r2SCAN+rVV10 run on Mg2ZnO3 in Cmmm finished: energy of formation = -2.55 eV/atom
DFT (PBEsol) run on MnNi3 in P63/mmc finished: energy of formation = -0.06 eV/atom
BEEF-vdW run on CdSn5Te2S4 in C2/m (remark: doubtful: it includes the strain energy of another functional's geometry) finished: energy of formation = -0.38 eV/atom
r2SCAN meta-GGA run on gamma-Sr2GeSe4 finished: energy of formation = -1.51 eV/atom
r2SCAN+rVV10 run on Ta2SnO6 in C2/m (remark: doubtful: it includes the strain energy of another functional's geometry) finished: energy of formation = -2.67 eV/atom
DFT (PBEsol) run on MnCoFe2Pt4Pd2Ni2 in Pm finished: energy of formation = -0.06 eV/atom
r2SCAN+rVV10 run on YScPd2 in P4/mmm (remark: doubtful: it includes the strain energy of another functional's geometry) finished: energy of formation = -0.91 eV/atom
MACE-MPA-0 (machine-learned potential) run on Ga2GeO5 in Pnnm finished: energy of formation = -1.95 eV/atom